Calculated properties

Compound, Space group, Functional, Result
MgPb₂Fe₂S₅, #160, PET-OMat-S (machine-learned potential), lowest optical phonon at the zone centre (negative if imaginary) 36.10 cm⁻¹
La₅YAu₄Cd₂, #107, r²SCAN+SOC, calculated band gap 0.0 eV
YScTe, #129, HSE12, calculated band gap 0.0 eV
Rh2PtNiAl4, R-3m, HSEsol, volume 13 Å³ per atom